Computed values

Formula, Symmetry, Functional, Surface energy [J/m²]
(011) Os13Re3 surface, No. 38, DFT (r2SCAN), 3.36